Computed values

| compound | system | theory | remark | total Bader charge of the atoms that came from the gas (with the products adsorbed) [e] |
|---|---|---|---|---|
| (101) α-cristobalite SiO₂ bearing 4.9 NH₂ groups per nm² | etch step (*O)2Si(OH)2 + H2O(g) → (*O)Si(OH)3 + *OH (H2O breaking the Si-O back bond, with a neighbouring group of the surface as the proton's relay; once the site has reacted with 1 H2O), 1.63 nm² cell | r2SCAN+rVV10 | the surface is metastable, as it has a lower form; charges from the smooth valence density | -0.35 |